When hydrolytic Si–N scission mediated by aqueous NH₃ in a Si(NHSiH₃)(NH₂)₂-NH₂ cluster representing silicon nitride (with 3 extra explicit water molecules and 1 M etchant, via an associative route) is calculated with ωB97M-V/SMD//B3LYP-D4 (remark: this method missed its lab check), the G(reactant complex) − G(separated reactants) at 25 °C is 16.7 kJ mol⁻¹, the ΔG_TS1 referenced to the separate reactants (Si–O bond making and H transfer, T = 25 °C) is 68.9 kJ mol⁻¹, the ΔG of the first intermediate (adduct) vs. separated reactants at 25 °C is 68.2 kJ mol⁻¹, the relative Gibbs energy of TS2 (hydrogen transfer, 25 °C, separated reactants as zero) is 68.4 kJ mol⁻¹, the ΔG of the second intermediate vs. separated reactants (adduct, 25 °C) is 8.0 kJ mol⁻¹ and the Gibbs energy ΔG at 25 °C of the third intermediate (an adduct) referenced to infinitely separated reactants is 3.3 kJ mol⁻¹. We ran PBE0-D3(BJ)/SMD//B3LYP-D4 on Si-O bond breaking by HF in the water-solvated Si(CH₃)F₂-OSiH₃ cluster model of a low-permittivity organosilicate (with 3 extra explicit water molecules and 1 M etchant, via an associative route) (remark: this method missed its lab check) and found that its G(reactant complex) − G(separated reactants) at 25 °C is 33.1 kJ mol⁻¹, its ΔG‡(TS1) relative to separated reactants (Si–F formation + 2 H transfers, 25 °C) is 56.0 kJ mol⁻¹, its ΔG of the first intermediate (adduct) vs. separated reactants at 25 °C is 45.1 kJ mol⁻¹, its relative Gibbs energy of TS2 (hydrogen transfer, 25 °C, separated reactants as zero) is 52.5 kJ mol⁻¹, its ΔG of the second intermediate vs. separated reactants (adduct, 25 °C) is 51.0 kJ mol⁻¹ and its Gibbs free energy change from the isolated reactants to transition state 3 (silicon–oxygen bond scission) at 25 °C is 53.9 kJ mol⁻¹. We ran LC-ωPBE-D3(BJ)/SMD//B3LYP-D4 on Ge–O bond cleavage in Ge(OH)₃-OSiH₃, a cluster model of oxidized SiGe, via acidic hydrolysis with H₃O⁺ in aqueous solution (with 6 extra explicit water molecules and 1 M etchant, via an associative route) (remark: this method missed its lab check; probably too high, as the hydronium must stay beside the bond) and found that its G(reactant complex) − G(separated reactants) at 25 °C is 25.7 kJ mol⁻¹, its activation free energy from the separated reactants to the first transition state (Ge–O bond formation) at 25 °C is 44.7 kJ mol⁻¹, its ΔG of the first intermediate (adduct) vs. separated reactants at 25 °C is 45.8 kJ mol⁻¹, its ΔG of the second intermediate vs. separated reactants (adduct, 25 °C) is 46.5 kJ mol⁻¹, its Gibbs energy ΔG at 25 °C of the third TS referenced to the separated reactants (Ge–O bond rupture accompanied by 2 hydrogen transfers) is 51.6 kJ mol⁻¹ and its ΔGPC relative to isolated reactants (T = 25 °C) is 28.6 kJ mol⁻¹. When the aqueous cleavage of the In-O bond of In(OH)2(H2O)-OZn(OH)(H2O)2 (a cluster model of an oxide of In, Ga, Zn or Sn, such as IGZO or ITO) by H3PO4 (3 further explicit waters, etchant at 1 mol/L, a path on which the metal first binds the new group) is calculated with LC-ωPBE-D3(BJ)/SMD//B3LYP-D4 (remark: this method missed its lab check; includes the metal's uptake of water; the metal may hold too few waters; forms with a further bridge, which can be much lower, were left out), the G(reactant complex) − G(separated reactants) at 25 °C is -64.4 kJ mol⁻¹, the activation free energy from the separated reactants to the first transition state (In–O bond formation) at 25 °C is -44.9 kJ mol⁻¹, the relative free energy of the pre-cleavage intermediate carrying a new non-aqua ligand on the metal (25 °C, sum of isolated reactants set to zero) is -82.1 kJ mol⁻¹, the free energy of the second transition state (In–O bond breaking and hydrogen transfer) with respect to the isolated reactants at 25 °C is -50.5 kJ mol⁻¹ and the ΔGPC relative to isolated reactants (T = 25 °C) is -64.9 kJ mol⁻¹. When the wet-etch step in which H₃PO₄(aq) and H₃O⁺(aq) together cleave the Si-O bond of Si(OH)₃-OB(OH)₂ (model cluster for borosilicate glass) (microsolvated by 3 additional H2O, c(preassociated etchant) = 1 mol/L, associative path) is calculated with LC-ωPBE-D3(BJ)/SMD//B3LYP-D4 (remark: this method missed its lab check), the G(reactant complex) − G(separated reactants) at 25 °C is 30.9 kJ mol⁻¹, the activation free energy from the separated reactants to the first transition state (Si–O bond formation) at 25 °C is 62.9 kJ mol⁻¹, the ΔG of the first intermediate (adduct) vs. separated reactants at 25 °C is 46.4 kJ mol⁻¹, the relative Gibbs energy of TS2 (hydrogen transfer, 25 °C, separated reactants as zero) is 65.5 kJ mol⁻¹, the ΔG of the second intermediate vs. separated reactants (adduct, 25 °C) is 60.2 kJ mol⁻¹ and the Gibbs free energy change from the isolated reactants to transition state 3 (silicon–oxygen bond scission) at 25 °C is 65.3 kJ mol⁻¹. When the aqueous-phase hydrolysis of the Si-O linkage by H₃O⁺ in the SiF₃-OSi(OH)₃ cluster representing SiO₂ (with 4 extra explicit water molecules and 1 M etchant, via an associative route) is calculated with ωB97M-V/SMD//B3LYP-D4 (remark: this method missed its lab check; probably too high, as the hydronium must stay beside the bond), the G(reactant complex) − G(separated reactants) at 25 °C is 23.7 kJ mol⁻¹, the activation free energy from the separated reactants to the first transition state (Si–O bond formation) at 25 °C is 38.8 kJ mol⁻¹, the ΔG of the first intermediate (adduct) vs. separated reactants at 25 °C is 28.7 kJ mol⁻¹, the ΔG of the second intermediate vs. separated reactants (adduct, 25 °C) is 36.2 kJ mol⁻¹, the relative Gibbs energy of the third transition state (hydrogen transfer, 25 °C, separated reactants = 0) is 50.9 kJ mol⁻¹ and the Gibbs energy ΔG at 25 °C of the third intermediate (an adduct) referenced to infinitely separated reactants is 46.0 kJ mol⁻¹. When the aqueous cleavage of the Si-O bond of Si(OSiH3)2(O⁻)-OSiH3 (a cluster model of SiO2 in an alkali) by F⁻ (with 3 extra explicit water molecules and 1 M etchant, via an associative route) is calculated with r2SCAN-D4/SMD//B3LYP-D4 (remark: this method missed its lab check; continuum solvation is poor at so high a charge), the G(reactant complex) − G(separated reactants) at 25 °C is 18.3 kJ mol⁻¹, the activation free energy from the separated reactants to the first transition state (Si–F bond formation) at 25 °C is 59.7 kJ mol⁻¹, the free energy ΔG of the reaction intermediate referenced to infinitely separated reactants (adduct, 25 °C) is 43.1 kJ mol⁻¹ and the ΔGPC relative to isolated reactants (T = 25 °C) is 32.6 kJ mol⁻¹. When the gallium silicate model compound Si(OH)₃-OGa(OH)₂(H₂O) undergoing Si–O cleavage by HF combined with H₃O⁺ in aqueous medium (microsolvated by 3 additional H2O, c(preassociated etchant) = 1 mol/L, associative path) is calculated with PBE0-D3(BJ)/SMD//B3LYP-D4 (remark: this method missed its lab check; includes the metal's uptake of water; the metal may hold too few waters; forms with a further bridge, which can be much lower, were left out), the G(reactant complex) − G(separated reactants) at 25 °C is -39.0 kJ mol⁻¹, the activation free energy from the separated reactants to the first transition state (Si–F bond formation) at 25 °C is 10.1 kJ mol⁻¹, the ΔG of the first intermediate (adduct) vs. separated reactants at 25 °C is -0.9 kJ mol⁻¹, the Gibbs free energy of TS2 (2 H transfers) relative to the separated reactants at 25 °C is 11.9 kJ mol⁻¹, the ΔG of the second intermediate vs. separated reactants (adduct, 25 °C) is -2.1 kJ mol⁻¹ and the relative Gibbs energy of the third transition state (hydrogen transfer, 25 °C, separated reactants = 0) is 11.1 kJ mol⁻¹. We ran ωB97M-V/C-PCM//B3LYP-D4 on hydrolytic Si–O scission aided by H₃PO₄(aq) in the Si(CH₃)₂F-OSiH₃ cluster representing a low-k SiCOH dielectric (with 3 extra explicit water molecules and 1 M etchant, via an associative route) (remark: this method missed its lab check) and found that its G(reactant complex) − G(separated reactants) at 25 °C is 34.2 kJ mol⁻¹, its activation free energy from the separated reactants to the first transition state (Si–O bond formation) at 25 °C is 68.7 kJ mol⁻¹, its free energy ΔG of the reaction intermediate referenced to infinitely separated reactants (adduct, 25 °C) is 66.0 kJ mol⁻¹, its Gibbs free energy of TS2 (Si–O bond cleavage with 2 H transfers) relative to the separated reactants at 25 °C is 92.8 kJ mol⁻¹ and its ΔGPC relative to isolated reactants (T = 25 °C) is 35.2 kJ mol⁻¹. We ran ωB97M-V/C-PCM//B3LYP-D4 on the oxidative attack of aqueous ClO⁻ on the Ge–Si bond of the GeH₃–SiH₃ cluster model of SiGe (3 additional explicit water molecules, 1 M etchant, single-step oxidation) (remark: this method missed its lab check) and found that its G(reactant complex) − G(separated reactants) at 25 °C is 40.0 kJ mol⁻¹, its Gibbs energy of the transition state relative to the separated reactants (Ge-O forms, Si-O forms, Ge-Si breaks and O-Cl breaks, 25 °C) is 58.8 kJ/mol and its ΔGPC relative to isolated reactants (T = 25 °C) is -380.2 kJ mol⁻¹. We ran LC-ωPBE-D3(BJ)/SMD//B3LYP-D4 on the aqueous cleavage of the Si-O bond of SiF3-OHf(OH)3 (a cluster model of a silicate of Hf) by HF2⁻ (3 further explicit waters, etchant at 1 mol/L, associative path) (remark: this method missed its lab check; includes the metal's uptake of water; the metal may hold too few waters; forms with a further bridge, which can be much lower, were left out) and found that its G(reactant complex) − G(separated reactants) at 25 °C is -44.9 kJ mol⁻¹, its activation free energy from the separated reactants to the first transition state (Si–F bond formation) at 25 °C is -35.2 kJ mol⁻¹, its ΔG of the first intermediate (adduct) vs. separated reactants at 25 °C is -68.7 kJ mol⁻¹, its Gibbs free energy ΔG at 25 °C of the second transition state, in which the Si–F bond forms and hydrogen is transferred, referenced to infinitely separated reactants is -23.6 kJ mol⁻¹, its ΔG of the second intermediate vs. separated reactants (adduct, 25 °C) is -60.3 kJ mol⁻¹ and its free energy at 25 °C of the third activated complex (2 hydrogen transfers) with the separated reactants taken as zero is -37.2 kJ mol⁻¹. When the aqueous cleavage of the Si-O bond of SiF3-OSn(OH)3 (a cluster model of a silicate of Sn) by HF2⁻ (3 further explicit waters, etchant at 1 mol/L, associative path) is calculated with ωB97M-V/C-PCM//B3LYP-D4 (remark: this method missed its lab check; includes the metal's uptake of water; the metal may hold too few waters; forms with a further bridge, which can be much lower, were left out), the G(reactant complex) − G(separated reactants) at 25 °C is -63.4 kJ mol⁻¹, the ΔG‡(TS1) relative to separated reactants (Si–F formation + 2 H transfers, 25 °C) is -45.4 kJ mol⁻¹, the ΔG of the first intermediate (adduct) vs. separated reactants at 25 °C is -65.7 kJ mol⁻¹, the Gibbs free energy of TS2 (2 H transfers) relative to the separated reactants at 25 °C is -45.0 kJ mol⁻¹, the ΔG of the second intermediate vs. separated reactants (adduct, 25 °C) is -59.4 kJ mol⁻¹ and the relative Gibbs energy of TS3 at 25 °C (Si-O bond formation and H transfer, separated reactants = 0) is -46.4 kJ mol⁻¹. When the aqueous cleavage of the Si-C bond of SiF3-C(SiH3)3 (a cluster model of SiC or SiCO) by HF2⁻ (3 further explicit waters, etchant at 1 mol/L, associative path) is calculated with PBE0-D3(BJ)/SMD//B3LYP-D4 (remark: this method missed its lab check), the G(reactant complex) − G(separated reactants) at 25 °C is 33.5 kJ mol⁻¹, the ΔG of the first intermediate (adduct) vs. separated reactants at 25 °C is 5.4 kJ mol⁻¹, the Gibbs free energy ΔG at 25 °C of the second transition state, in which the Si–F bond forms and hydrogen is transferred, referenced to infinitely separated reactants is 22.2 kJ mol⁻¹, the ΔG of the second intermediate vs. separated reactants (adduct, 25 °C) is 13.8 kJ mol⁻¹, the G(Int3) − G(separated reactants) at 25 °C (Int3: bond cleaved, new group on the centre) is 71.5 kJ mol⁻¹ and the ΔGPC relative to isolated reactants (T = 25 °C) is -98.1 kJ mol⁻¹. When H₂SO₅ oxidation of the Si–H bond in Si(OSiH₃)₃-H in water (cluster model of native oxide on Si) (3 additional explicit water molecules, 1 M preassociated etchant, stepwise oxidation) is calculated with LC-ωPBE-D3(BJ)/SMD//B3LYP-D4 (remark: this method missed its lab check), the G(reactant complex) − G(separated reactants) at 25 °C is 31.0 kJ mol⁻¹, the free energy ΔG of the reaction intermediate referenced to infinitely separated reactants (adduct, 25 °C) is 79.4 kJ mol⁻¹, the relative Gibbs free energy of transition state 2 vs. separated reactants, H–O bond forming, Si–H and O–O bonds breaking and 2 H transfers, at 25 °C is 135.7 kJ mol⁻¹ and the ΔGPC relative to isolated reactants (T = 25 °C) is -442.9 kJ mol⁻¹. We ran LC-ωPBE-D3(BJ)/SMD//B3LYP-D4 on the oxidation of the Si–Si bond in the silicon cluster model SiH₂(SiH₃)-SiH₃ by HO₂⁻ in aqueous solution (with 2 extra water molecules treated explicitly, 1 mol L⁻¹ etchant, oxidation via a multistep mechanism) (remark: this method missed its lab check) and found that its G(reactant complex) − G(separated reactants) at 25 °C is 34.4 kJ mol⁻¹, its G(intermediate) − G(separated reactants) with the bond still intact at 25 °C is 35.1 kJ mol⁻¹, its ΔG(25 °C) for separated reactants → TS2 (Si–Si and O–O cleavage with Si–O formation and H transfer) is 86.5 kJ mol⁻¹ and its ΔGPC relative to isolated reactants (T = 25 °C) is -480.7 kJ mol⁻¹. We ran ωB97M-V/C-PCM//B3LYP-D4 on the aqueous cleavage of the Ti-O bond of Ti(OH)3-OSi(OH)3 (a cluster model of a silicate of Ti) by H3PO4 (3 further explicit waters, etchant at 1 mol/L, a path on which the metal first binds the new group) (remark: this method missed its lab check; includes the metal's uptake of water; the metal may hold too few waters; forms with a further bridge, which can be much lower, were left out) and found that its G(reactant complex) − G(separated reactants) at 25 °C is -24.1 kJ mol⁻¹, its relative Gibbs energy of intermediate 1 (bond intact, new group other than H2O on the metal center, 25 °C, separated reactants = 0) is -47.0 kJ mol⁻¹, its Gibbs free energy change ΔG on going from the separated reactants to the second TS (Ti–O bond formation) at 25 °C is -0.5 kJ mol⁻¹, its G(INT2) − G(separated reactants) at 25 °C (bond intact, new non-aqua ligand on the metal) is -42.3 kJ mol⁻¹ and its relative Gibbs energy of the third transition state (hydrogen transfer, 25 °C, separated reactants = 0) is -7.1 kJ mol⁻¹. When Si-C scission in SiF₃-C₆H₅ by H₃O⁺-mediated hydrolysis in water, modelling a low-k film before or after plasma exposure (with 3 extra explicit water molecules and 1 M etchant, via an associative route) is calculated with LC-ωPBE-D3(BJ)/SMD//B3LYP-D4 (remark: this method missed its lab check; probably too high, as the hydronium must stay beside the bond), the G(reactant complex) − G(separated reactants) at 25 °C is 35.2 kJ mol⁻¹, the activation free energy from the separated reactants to the first transition state (Si–O bond formation) at 25 °C is 62.4 kJ mol⁻¹, the free energy ΔG of the reaction intermediate referenced to infinitely separated reactants (adduct, 25 °C) is 54.5 kJ mol⁻¹, the Gibbs free energy change from the separate reactants to transition state 2 (Si–C bond rupture with 2 H transfers) at 25 °C is 146.9 kJ mol⁻¹ and the ΔGPC relative to isolated reactants (T = 25 °C) is -40.7 kJ mol⁻¹. When the aqueous cleavage of the Si-Si bond of Si(SiH3)2(OH)-SiH3 (a cluster model of silicon) by OH⁻ (4 further explicit waters, etchant at 1 mol/L, associative path) is calculated with PBE0-D3(BJ)/SMD//B3LYP-D4 (remark: this method missed its lab check), the G(reactant complex) − G(separated reactants) at 25 °C is -17.8 kJ mol⁻¹, the ΔG_TS1 referenced to the separate reactants (Si–O bond making and H transfer, T = 25 °C) is 28.9 kJ mol⁻¹, the ΔG of the first intermediate (adduct) vs. separated reactants at 25 °C is 16.1 kJ mol⁻¹, the free energy of the Si–Si cleavage transition state TS2 at 25 °C relative to the reactants at infinite separation is 35.8 kJ mol⁻¹, the ΔG of the second intermediate vs. separated reactants (bond broken, new group bound to the center, 25 °C) is 8.6 kJ mol⁻¹ and the relative Gibbs energy of the third transition state (hydrogen transfer, 25 °C, separated reactants = 0) is 8.6 kJ mol⁻¹. We ran ωB97M-V/C-PCM//B3LYP-D4 on hydrolytic Si–N scission mediated by aqueous H₃PO₄ in a SiF₃-NHSi(NH₂)₃ cluster representing silicon nitride (with 3 extra explicit water molecules and 1 M etchant, via an associative route) (remark: this method missed its lab check) and found that its G(reactant complex) − G(separated reactants) at 25 °C is 8.4 kJ mol⁻¹, its activation free energy from the separated reactants to the first transition state (Si–O bond formation) at 25 °C is 17.6 kJ mol⁻¹, its ΔG of the first intermediate (adduct) vs. separated reactants at 25 °C is 9.8 kJ mol⁻¹, its relative Gibbs energy of TS2 (hydrogen transfer, 25 °C, separated reactants as zero) is 12.8 kJ mol⁻¹, its ΔG of the second intermediate vs. separated reactants (adduct, 25 °C) is -35.4 kJ mol⁻¹ and its relative Gibbs energy of the third transition state (hydrogen transfer, 25 °C, separated reactants = 0) is -11.6 kJ mol⁻¹. When the oxidative attack of aqueous ClO⁻ on the Ge–Si bond of the GeH₂(OH)–SiH₃ cluster model of SiGe (with 3 extra water molecules treated explicitly, 1 mol L⁻¹ etchant, oxidation via a multistep mechanism) is calculated with PBE0-D3(BJ)/SMD//B3LYP-D4 (remark: this method missed its lab check), the G(reactant complex) − G(separated reactants) at 25 °C is 19.4 kJ mol⁻¹, the free energy ΔG of the reaction intermediate referenced to infinitely separated reactants (adduct, 25 °C) is 35.8 kJ mol⁻¹, the free-energy barrier height of TS2 vs. free reactants (Si–O made, Ge–Si and O–Cl broken), 25 °C is 47.8 kJ mol⁻¹ and the ΔGPC relative to isolated reactants (T = 25 °C) is -393.6 kJ mol⁻¹. We ran ωB97M-V/SMD//B3LYP-D4 on neutral Si–N hydrolysis of SiF₃-N(SiH₃)₂ (Si3N4 cluster model) in water (microsolvated by 4 additional waters, in pure water, associative channel) (remark: this method missed its lab check) and found that its G(reactant complex) − G(separated reactants) at 25 °C is 26.7 kJ mol⁻¹, its ΔG of the first intermediate (adduct) vs. separated reactants at 25 °C is 5.9 kJ mol⁻¹, its relative Gibbs energy of TS2 (hydrogen transfer, 25 °C, separated reactants as zero) is 7.9 kJ mol⁻¹, its ΔG of the second intermediate vs. separated reactants (adduct, 25 °C) is 5.5 kJ mol⁻¹, its relative Gibbs energy of the third transition state (hydrogen transfer, 25 °C, separated reactants = 0) is 31.8 kJ mol⁻¹ and its Gibbs energy ΔG at 25 °C of the third intermediate (an adduct) referenced to infinitely separated reactants is 5.7 kJ mol⁻¹. We ran DLPNO-CCSD(T)/CBS//B3LYP-D4 plus ωB97M-V/SMD solvation on the aqueous cleavage of the Si-C bond of SiF3-CH2F (a cluster model of a low-k film, as made or after a plasma) by OH⁻ (3 further explicit waters, etchant at 1 mol/L, associative path) (remark: this method missed its lab check) and found that its G(reactant complex) − G(separated reactants) at 25 °C is 30.5 kJ mol⁻¹, its free energy ΔG of the reaction intermediate referenced to infinitely separated reactants (adduct, 25 °C) is -79.8 kJ mol⁻¹, its relative Gibbs free energy of transition state 2 vs. separated reactants, Si–O bond forming, Si–C bond breaking and H transfer, at 25 °C is 65.8 kJ mol⁻¹ and its ΔGPC relative to isolated reactants (T = 25 °C) is -186.8 kJ mol⁻¹. When the aqueous cleavage of the Si-H bond of Si-H at a corner of a ten-atom cage cut from silicon and capped with H, as on a (111) face (a cluster model of silicon) by NH2O⁻ (3 further explicit waters, etchant at 1 mol/L, associative path) is calculated with LC-ωPBE-D3(BJ)/SMD//B3LYP-D4 (remark: this method missed its lab check), the G(reactant complex) − G(separated reactants) at 25 °C is 23.2 kJ mol⁻¹, the activation free energy from the separated reactants to the first transition state (Si–O bond formation) at 25 °C is 38.0 kJ mol⁻¹, the ΔG of the first intermediate (adduct) vs. separated reactants at 25 °C is 16.9 kJ mol⁻¹, the ΔG of TS2 vs. separated reactants (Si–H cleavage, 25 °C) is 112.3 kJ mol⁻¹, the ΔG of the second intermediate vs. separated reactants (bond broken, new group bound to the center, 25 °C) is 83.5 kJ mol⁻¹ and the relative Gibbs energy of the third transition state (hydrogen transfer, 25 °C, separated reactants = 0) is 91.9 kJ mol⁻¹. We ran ωB97M-V/C-PCM//B3LYP-D4 on the aqueous cleavage of the Si-N bond of Si(NH2)2(OH)-NHSiH3 (a cluster model of silicon nitride) by water (2 further explicit waters, in pure water, associative path) (remark: this method missed its lab check) and found that its G(reactant complex) − G(separated reactants) at 25 °C is 14.4 kJ mol⁻¹, its ΔG‡(TS1) relative to separated reactants (Si–O formation + 2 H transfers, 25 °C) is 70.7 kJ mol⁻¹, its ΔG of the first intermediate (adduct) vs. separated reactants at 25 °C is 2.0 kJ mol⁻¹, its relative Gibbs energy of TS2 (hydrogen transfer, 25 °C, separated reactants as zero) is 39.6 kJ mol⁻¹, its ΔG of the second intermediate vs. separated reactants (adduct, 25 °C) is 41.3 kJ mol⁻¹ and its Gibbs energy ΔG at 25 °C of the third intermediate (an adduct) referenced to infinitely separated reactants is 31.5 kJ mol⁻¹.